Calculated properties

Compound; Space group; System; Functional; Remark; Result
hexagonal AlZn3V3 (0001) surface; P63/m; 8.7-Å-thick slab; r²SCAN; -; DOS within ~0.2 eV of EF 0.664 states/eV per atom
orthorhombic CuCaO2 (001) surface; Cmcm; 5.7-Å-thick slab; GGA-PBEsol; -; DOS within ~0.2 eV of EF 0.833 states/eV per atom
orthorhombic In2Hf (010) surface; Cmmm; 6.7-Å-thick slab; r2SCAN+SOC; doubtful; DOS within ~0.2 eV of EF 0.472 states/eV per atom
triclinic RuVO3 (010) surface; P-1; 16.9-Å-thick slab; r²SCAN; doubtful; "DOS within ~0.2 eV of EF 0.327 states/eV per atom; spin polarisation of the electronic states near the Fermi level 88.91 %; maximum local spin moment 1.409 μB"